Q: What does harmonic transition-state theory on optB88-vdW//rev-vdW-DF2 give for the reaction cyclo[C(CH3)(SiH2)CHCHCHCH]* → (MeCp)* + SiH2* on Si-terminated ZrSi2(021) (axes c < a < b) (remark: the same calculation in rev-vdW-DF2 missed its lab check on barriers)?
A: The log10 of the forward rate constant in s⁻¹ (200 °C) is 5.8, the log10 of the forward rate constant in s⁻¹ (300 °C) is 7.2, the log10 of the forward rate constant in s⁻¹ (400 °C) is 8.2 and the log10 of the backward rate constant in s⁻¹ (300 °C, per site at unit coverages) is 2.5.

Task: estimate the r2SCAN + T-matrix and Boltzmann transport result for the Sr$_{\mathrm{Zn}}$ defect in rhombohedral indium gallium zinc oxide (ZnInGaO$_4$) (space group R3m) (ordered model, neutral, 1e20 defects/cm³, 300 K, relaxation-time approximation) (remark: this method missed its lab check; the real, disordered material conducts heat much less well).
Answer: phonon frequency (below which 50% of the heat is carried) 1.6 THz and phonon mean free path (below which 50% of the heat is carried) 93 nm